Calculated properties

At the HSE06 level, the ditantalum silicide (100) surface (space group Pnma) (13.4 Å thin film) shows a vacuum work function of 3.71 eV.

At the r2SCAN level, neutral antisite Rh on the Zr sublattice (Rh_Zr) in GaRhZr₄ (space group I422) (24-atom cell, chemical potentials of the pure elements) shows a formation energy of -0.07 eV.

According to HISS, ZnPd₂Y₃ (space group P-3m1) has a near-Fermi-level density of states (DOS, window half-width ≈ 0.4 eV) of 0.522 states/eV per atom.

According to r2SCAN, SrO₃ (space group Aea2) has a formation energy of -1.51 eV/atom.

According to r2SCAN+rVV10, AuBa₃ (space group Cmcm) has a formation energy of -0.38 eV/atom.

According to SevenNet-0 (machine-learned potential), Nb-site Ti (Ti_Nb) in NbTa (space group Fd-3m) (sublattice concentration 1/16) has a substitution energy E_sub of 0.06 eV.

At the HSE06 level, O-site Cl (Cl_O) (site 2 of 4) in AlSc₃O₆ (space group Cmc2₁) (sublattice concentration 1/24) shows a calculated widest gap in the density of states around EF of 5.292 eV, a calculated highest occupied to lowest unoccupied eigenvalue gap of 0.264 eV, a total spin moment ms of the cell of 1 Bohr magnetons and a largest single-site spin moment (m_max) of 0.180 Bohr magnetons.

According to HSE06, the InBiSe₃ (100) surface (space group Pnma) (4.9 Å thin film) has an E_vac − E_CBM of 4.70 eV.

At the HSE06 level, a neutral Hf vacancy defect (v_Hf) in HfLi₂TeO₆ (space group R3) (70-atom cell, chemical potentials of the pure elements) (remark: doubtful: it includes the strain energy of another functional's geometry) shows a formation energy of 18.38 eV.

According to r2SCAN, a thin film exposing the (100) face of Ga₃MgBa (approx. thickness 14 Å, Al instead of the outermost Ga) has a vacuum work function of 3.46 eV.

According to PBEsol, a neutral O interstitial (Oᵢ) in IrV₂C (space group P6₃/mmc) (32-atom cell, chemical potentials of the pure elements) (remark: doubtful) has a formation energy of 0.55 eV.

According to r2SCAN, the (100) surface of HfTaAu (space group P4/nmm) (6.9 Å film) has an average nearest-neighbor distance ⟨dNN⟩ of 2.756 Å, a slab thickness between the outermost nuclei of 5.187 Å and a minimum atomic pair distance r_min of 2.744 Å.

At the WC level, LaAlS3 (space group R-3c) shows a formation energy of -1.71 eV/atom.

At the HSE06 level, YNiAu (space group P21/c) shows a near-Fermi-level density of states (DOS, window half-width ≈ 0.4 eV) of 0.480 states/eV per atom.

At the PBEsol level, SrBa (space group I4₁/amd) shows a near-Fermi-level density of states (DOS, window half-width ≈ 0.2 eV) of 1.120 states/eV per atom.

At the N12 level, Zn₄CdO₅ (space group I-4) shows a me* of 0.15 m₀.

According to BLYP, Cu₂Ag₂Co₃ (space group I4mm) has a near-Fermi-level density of states (DOS, window half-width ≈ 0.2 eV) of 0.871 states/eV per atom, a spin polarization near the Fermi level of -66.27 % and a largest single-site spin moment (m_max) of 1.590 Bohr magnetons.

At the HSE06 level, the MoNb₄ (110) surface (space group I4/m) (5.1 Å thin film) (remark: doubtful: it includes the strain energy of another functional's geometry) shows a surface formation energy of 2.70 J/m2.

At the PET-MAD-S 1.6 (machine-learned potential) level, the thallium trifluoride (010) surface (space group Pnma) (3.5 Å thin film) shows a surface formation energy of 0.33 J/m2.

According to PBEsol, the Ga₅Ge (100) surface (space group Cmmm) (11.7 Å thin film) has a vacuum work function of 4.28 eV.

At the r2SCAN level, RhPt4 (space group R-3m) shows a length of lattice vector a of 2.768 Å and a c of 33.90 Å.

According to r2SCAN, a (110) film of NiAl5 (about 8 Å thick, with Co for the outermost Al) has a net spin moment of 0.63 Bohr magnetons per atom.

At the HSE06 level, neutral interstitial Ag (Agᵢ) in Ag₆Sr₂Ba (space group P6/mmm) (27-atom simulation cell) shows a near-Fermi-level density of states (DOS, window half-width ≈ 0.4 eV) of 0.348 states/eV per atom.

At the r2SCAN level, SnGa₄Pt₃Sr₂ (space group P-4m2) shows a near-Fermi-level density of states (DOS, window half-width ≈ 0.4 eV) of 0.441 states/eV per atom.